Computed values

HSE06 run on ordered Mg₀.₂₅Zn₀.₇₅Se (space group P4̄3m, No. 215), Cr_{Zn}, ordered alloy (remark: less sure for a partly filled d or f shell; the host's gap may be too narrow; this method missed its lab check) finished: (0/1+) CTL above the VBM = 0.59 eV, (0/1+) CTL below the CBM = 2.05 eV, (1-/0) CTL above the VBM = 2.33 eV, (1-/0) CTL below the CBM = 0.31 eV